DFT results

Formula; Case; Method; Remark; Result
HI/(2×2)-O/Ir(111) with a quarter monolayer of fcc-site O; molecularly adsorbed at 0.98 per nm²; vdW-DF2; at best metastable, as a reacted form is lower in r2SCAN+rVV10; shortest bond from adsorbate I to surface Ir 2.96 Å
atomic I adsorbed on Al/Ir-terminated IrAl(110); -; rev-vdW-DF2; -; "shortest bond from adsorbate I to surface Ir 2.81 Å; shortest bond from adsorbate I to surface Al 2.94 Å"